Simulation summary

[PBE0-D3(BJ)//ωB97X-D3(BJ)] CF3⁻ formation from CF3CH2OCF2CHF2 by gas-phase DEA with loss of neutral CHF2CF2OCH2, parent molecule: 1,1,2,2-tetrafluoroethyl 2,2,2-trifluoroethyl ether (remark: not checked against measurements): thermochemical onset at 0 K = 2.39 eV
[r²SCAN+rVV10 on r²SCAN geometries] Ru_i in amorphous ZrO2, EF at midgap (remark: not checked against measurements; a learned potential made the glass): ground-state charge state = 2 e
[harmonic transition-state theory on RPBE//rev-vdW-DF2] the reaction CH2C(O)CHCHC(CC)CC* → CH2C(O)CHCC(CC)CC* + H* on Ru(10-11): log10 k_fwd (s⁻¹) at 200 °C = 4.6, log10 k_fwd (s⁻¹) at 300 °C = 6.2, log10 k_fwd (s⁻¹) at 400 °C = 7.3, base-10 logarithm of the per-site reverse rate constant in s⁻¹ at 300 °C and unit coverages = 7.0
[CCSD(T)//ωB97X-D3(BJ)] dissociative (e,2e) reaction of gas-phase SnCl3I leading to neutral SnCl2I and the Cl⁺ ion (remark: not checked against measurements): thermochemical onset at 0 K = 16.42 eV
[ωB97M-V/SMD//B3LYP-D4 with 12 explicit outer waters] [Zn(C3H3NS)(H2O)5]2+ (solvent: water), octahedral, singlet, ligand bound by 1 ring N; ligand, in any protonation state: thiazole: total intrinsic atomic orbital (IAO) charge on the outer waters = 0.48 e
[harmonic transition-state theory on r²SCAN+rVV10//rev-vdW-DF2] surface reaction Si(CH3)2(OC(CH3)(CHC(CH3)(O)))(ads) → acac(ads) + Si(CH3)2(ads) on Ni(111), acac: acetylacetonate (remark: the same calculation in rev-vdW-DF2 missed its lab check on barriers): log10 k_fwd (s⁻¹) at 200 °C = 7.5, log10 k_fwd (s⁻¹) at 300 °C = 8.5, log10 k_fwd (s⁻¹) at 400 °C = 9.2, base-10 logarithm of the per-site reverse rate constant in s⁻¹ at 300 °C and unit coverages = 9.2
[CCSD(T)//ωB97X-D3(BJ)] dissociative (e,2e) reaction of gas-phase LuI3 leading to neutral LuI2 and the I⁺ ion (remark: not checked against measurements; includes a large, rough spin-orbit shift): thermochemical onset at 0 K = 13.97 eV
[r²SCAN + T-matrix and Boltzmann transport] cubic aluminium antimonide, In-for-Al substitution, neutral, defect concentration 1 × 10²⁰ cm⁻³ (remark: this method missed its lab check): ⟨τph-def⁻¹⟩ at 0.5 THz (IFC perturbation only) = 0.0030 ns⁻¹, ⟨τph-def⁻¹⟩ at 1 THz (IFC perturbation only) = 0.077 ns⁻¹, ⟨τph-def⁻¹⟩ at 1.5 THz (IFC perturbation only) = 2.4 ns⁻¹, ⟨τph-def⁻¹⟩ at 2 THz (IFC perturbation only) = 19 ns⁻¹, ⟨τph-def⁻¹⟩ at 3 THz (IFC perturbation only) = 9.5 ns⁻¹
[r²SCAN-D4//PBE0-D3(BJ)] gas-phase reaction ZnH(OMe) → Zn + MeOH (remark: not checked against measurements): HTS − H_reactants at 298 K, single step = 241.6 kJ mol⁻¹
[r²SCAN-D4//rev-vdW-DF2] gaseous MoF5 in the saturated vapor over solid Mo4F20, molecular crystal, space group C2/m, 1 formula unit per primitive cell (remark: the same calculation in rev-vdW-DF2 missed its lab check on differences between like compounds; melting and decomposition are ignored; the crystal's vibrations may need more k-points; a very soft mode may overstate the entropy and pressure): equilibrium mole fraction at the temperature corresponding to a vapor pressure of 1 mmHg = 1.1e-05
[rev-vdW-DF2] adsorbed CH3 on the Co/Si-terminated (110) surface of CoSi2, supercell area of 1.21 nm² (remark: the surface itself rearranges; at best metastable in rev-vdW-DF2; a forced packing, past saturation): φ (coverage 14.0 nm⁻²) = 3.68 eV, Bader net charge per adsorbed species (mean) at 14.0/nm² = -0.58 e
[HSE06 on r²SCAN geometries] amorphous InGaZnO_x (In/Ga/Zn molar ratio 5/1/3), H atom (neighbours In at 1.85 Å (which has 5 O), In at 2.05 Å (5 O); nearest O at 2.83 and 2.91 Å) at an O vacancy holding one H (charge +1; as H on metal; the missing O was bonded to 3 In and 1 Zn; nearest metals In at 2.0 Å, In at 2.4 Å, In at 2.5 Å, Zn at 2.9 Å and In at 3.4 Å) (remark: such values missed their lab check, which had only other elements; a learned potential made the glass; the structure isn't a minimum in HSE06): C_Q(²H) = 0.060 MHz, EFG tensor asymmetry = 0.13